Hf5Ag [P4/mmm, #123] by HSE -> calculated energy band gap 0.00 eV
Cs2Mg2CuAgSe4 [C2/m] by PET-OMat-S (machine-learned potential) (remark: doubtful: the cell and its end members may not have kept one structure) -> enthalpy of mixing ΔH_mix from the Cmme end members CsMgCuSe2 and CsMgAgSe2 -0.776 meV/atom
Hf2Mn3Ga [R-3m, #166], (0001) in-plane biaxial strain of +0.5% by PET-OMat-S (machine-learned potential) -> lowest ω_opt(Γ) (< 0 if imaginary) 117.9 cm⁻¹
SnPb [P4/mmm] by PET-OMAD-S (machine-learned potential) -> transverse wave speed c_T in a polycrystalline solid 0.979 km/s, elastic Debye temperature θ_D 108.6 K
Rh4AgLi [Pmmm], +2.4% shear strain between [010] and [001] by HSE -> calculated energy band gap 0.00 eV
AgAuBr2Cl2 [P-1, #2] by HSE06+D3(BJ) -> average electron effective mass 0.85 m0
Ag2HgSiSSe3 [Cm] by HSE -> a-axis lattice constant 8.143 Å, b-axis length 8.208 Å, c-axis lattice parameter 7.236 Å, mass density 5.899 g cm⁻³, average distance from each atom to its closest neighbor 2.359 Å, β (conventional cell) 123.8 °
Ba2ZrNbO6 [Fm-3m, #225] by r²SCAN -> calculated energy band gap 0.00 eV